formula & symmetry & case & functional & result \\
\hline
Zr$_{4}$AsN$_{3}$ & P6$_{3}$/mmc & - & DFT (r2SCAN) & formation energy per atom -1.70 eV atom⁻¹ \\
La$_{8}$Ru$_{2}$Bi$_{7}$ & R$\bar{3}$m & - & DFT (r2SCAN) & crystal density 7.90 g/cc; energy above the convex hull of competing phases 230 meV/atom; cohesive energy (E$_{coh}$) 4.41 eV atom⁻¹; density of states at the Fermi level 0.48 per eV per atom \\
SrAl$_{2}$Te$_{4}$ (110) surface & I422 & - & DFT (r2SCAN) & surface energy 0.32 J/m2 \\
Lu$_{3}$NbO$_{7}$ & P1 & - & DFT (r2SCAN) & formation energy per atom -3.54 eV atom⁻¹ \\
B$_{3}$C$_{26}$N$_{3}$ & R3m & - & r2SCAN+D4 & formation energy per atom -0.15 eV atom⁻¹ \\
Cd$_{16}$Zn$_{16}$OTe$_{31}$ & Cmm2 & - & HSEsol & formation energy per atom -0.56 eV atom⁻¹ \\
LiNiAl$_{2}$ (331) surface & Fm$\bar{3}$m & no spin & DFT (r2SCAN) & surface energy 1.41 J/m2 \\
Rb$_{4}$PbSnGe$_{2}$ & I$\bar{4}$ & - & r2SCAN+rVV10 & volume per atom 37.5 Å3/atom \\